We ran r²SCAN+rVV10 on the 180° DW on (10-10) in wurtzite-type CuI (zigzag IDB*, -3% biaxial strain in the c-plane) and found that its average bond length of Cu in the domain interior is 2.561 Å, its average bond length of Cu at the domain wall is 2.622 Å and its average Cu bond length in the activated state for wall propagation is 2.626 Å.